monoclinic Sc3In2P3N2 [C2/m] by r2SCAN (remark: doubtful: the cell and its end members may not have kept one structure) -> alloy formation enthalpy from the C2/m parent compounds In2Sc3N5 and In2Sc3P5 184.0 meV per atom
In2Sc3P2N3 [C2/m] by r²SCAN+D3(BJ) (remark: doubtful: the cell and its end members may not have kept one structure) -> alloy formation enthalpy from the C2/m parent compounds In2Sc3N5 and In2Sc3P5 232.7 meV per atom